reaction AlH2(dmap)* → AlH(dmap)* + H* on Al-terminated Ni2Al3(10-11), dmap: 1-dimethylamino-2-propoxide by rev-vdW-DF2 -> length of the breaking Al-H bond in the transition state 2.82 angstrom, magnitude of the imaginary vibrational wavenumber at the saddle point, slab kept rigid 347 cm⁻¹, transition-state net Bader charge of the adsorbate -0.98 e, ΔZPE‡ (forward) -0.09 eV
diamond-cubic Ge, nitrogen on a lattice site adjacent to aluminum on a lattice site, at the experimental lattice parameters, charge state 0, C_3v symmetry by DFT (PBEsol) -> N-Al bond distance at the defect in the 64-site cell with one k-point 2.004 angstrom
an O vacancy with 2 N in place of 2 O beside it near the interface of amorphous Al2O3 on amorphous SiO2, 0.6 Å into the amorphous Al2O3 from interface 1 by HISS (remark: one site in one model; includes a wider rearrangement of the stack; the same calculation in HSE06 missed its lab check) -> (0/-1) charge transition level above the VBM of amorphous Al2O3 5.07 eV
atomic F adsorbed on Al-terminated D023-ZrAl3(110) by rev-vdW-DF2 -> zero-point energy change on adsorption (ΔZPE) 0.05 eV, net atoms-in-molecules (AIM) charge of the adsorbate -0.98 e, work function change upon adsorption at one adsorbate per 1.47 nm² 0.00 eV, highest harmonic vibrational frequency of the adsorbate 334 cm⁻¹
antipolar orthorhombic (Pbca) Hf0.5Zr0.5O2 with Si on 3.12% of the cation sites and Ce on 3.12% of the cation sites, stress-free, one quasi-random Hf15Zr15SiCeO64 cell by HSE06 on r²SCAN+rVV10 geometries (remark: not checked against measurements) -> energy difference from the polar Pca2_1 phase, E − E(Pca2_1) 9.2 meV per formula unit
NbAl3 [I4/mmm], D022 structure, in tension along [101], other stresses relaxed by RPBE (remark: not checked against measurements) -> engineering strain at the peak of the tensile stress–strain curve 16.5 %
interstitial Bi impurity in hydrogenated silicon nitride dielectric (amorphous SiN:H, [H] = 20 at.%), q = -1, average of the lowest-energy sites of the cells by r2SCAN meta-GGA (remark: the glass is a bond-switching model; the guest binds to a flaw of the glass in some cells) -> Bader effective charge of Bi, positive for electron loss -0.13 e, N↑ − N↓ 0.5 μB
clean Rh(111) surface, band of the symmetric Rh-F stretch of F bonded to three Rh (one mode per cell) at the reacting site before the step F* + BF2* → BF3 (earlier: BF3 dissociates at its bond to F), simulation cell of 1.0 nm² by DFT (PBEsol) (remark: such values missed their lab check in r2SCAN+rVV10) -> harmonic frequency 363 cm⁻¹
thermal ALD of NiAl on Al/Ni-terminated NiAl(110) from Ni(iPr-amd)2, then Al(CH3)2Cl, then H2, doses: 10 Pa for 2 s then 100 Pa for 10 s then 100 Pa for 10 s, with 5 s purges, iPr-amd: N,N'-diisopropylacetamidinate by a mean-field microkinetic model on optB88-vdW//rev-vdW-DF2 (worse than guessing on published processes) (remark: this model missed its lab check; the precursor already loosens a ligand as it lands; the model has no sink for the precursor's carbon, so any that stays limits growth; self-limited growth, off the film's composition, with solid AlN favoured) -> net areal density of Al atoms added per cycle at 300 °C 5.4 atoms/nm², net areal density of Ni atoms added per cycle at 300 °C 3.6 atoms/nm²
B1 MgO, hydrogen in an interstitial position adjacent to substitutional gallium on the magnesium site, -2 charge state, C_3v configuration by RPBE at r²SCAN's lattice -> H-Ga bond distance at the defect in the 78-site cell with one k-point 1.721 angstrom
fluorinated bixbyite In2O3(111), with 3.4 bridging F per nm², surface In atom (bonded to 5 O, and to Cl of the adsorbate; 1.6 Å below the adsorbate-free surface's top heavy atom) beside reacted HCl (split into Cl (on In) and H (on O)), coverage 0.56 per nm² by HSE06 ΔSCF on r²SCAN+rVV10 geometries (remark: its lab check passed, but had no case like this; its calibration, in a metal, may not carry over; other products may be lower) -> In 3d5/2 binding energy (referenced to the vacuum level of the adsorbate-free surface, calibrated to one measured line) 450.78 eV
amorphous TiSi2O6, reaction Si-O + NH3 → Si-NH2 + H-O of one molecule with one Si-O bond, at one 1.64 Å bond picked for a low transition state, with the attacked Si bonded to 4 O, and the leaving O to 1 Si and 1 Ti at an angle of 140° to the bond by r²SCAN on r²SCAN+rVV10 geometries (remark: not checked against measurements; a learned potential made the glass; other bonds change too; the search is unsure in glasses with a metal) -> pre-reaction complex (PRC) formation energy from the free gas molecule and the empty glass host -0.99 eV